Task: estimate the r²SCAN+SOC result for the Au-Ag-In compound Au₅Ag₂In₃ (C2/c, no. 15).
Answer: calculated electronic band gap 0.00 eV

Q: What does DFT (r2SCAN) give for the Ta-Pt-Pd compound Ta₂PtPd₄ (C2/m, no. 12)?
A: The ΔEf is -0.52 eV atom⁻¹.